Simulation summary

Within MS2, the (11-20) facet of ordered CdS0.5Se0.5 (#156) (6.3 Å film) is found to have an ionization potential of 6.1 eV. Within HSE06, a free-standing 2D crystal of ordered WS1.5Se0.5 (#8) (2 layers) (remark: doubtful) is found to have an ionization potential of 5.1 eV. Within PBE, the (010) facet of BaPSe3 (#14) (8.1 Å film) is found to have an ionization potential of 4.3 eV. A free-standing 2D crystal of boron nitride (#187) (5 layers) was studied in LDA, where its ionization potential equals 6.0 eV. Within PBE, the (11-20) surface of AlBAs2 (R3m) (7.4 Å film) is found to have an ionization potential of 5.1 eV. The (001) surface of monoclinic ZrO2 (P21/c) (7.8 Å film) was studied in LDA, where its ionization potential equals 7.5 eV. The (0001) facet of ordered Si0.5Ge0.5 (#166) (12.9 Å film, hydrogen-capped) was studied in r²SCAN, where its ionization potential equals 4.8 eV. Within PBE+D3(BJ), the (110) surface of zinc-blende AlP (F-43m) (13.6 Å film) is found to have an ionization potential of 5.7 eV. The (100) surface of LaZnSbO (P4/nmm) (4.2 Å film) was studied in PBE, where its ionization potential equals 3.6 eV. The (111) facet of antifluorite potassium sulfide (17.2 Å film) was studied in LAK, where its ionization potential equals 3.4 eV. The (11-20) facet of PbSbAsO6 (#149) (7.8 Å film) was studied in PBE, where its ionization potential equals 7.2 eV. The (010) facet of Sn2CdSeTe2 (#11) (6.6 Å film) was studied in PBE, where its ionization potential equals 4.8 eV.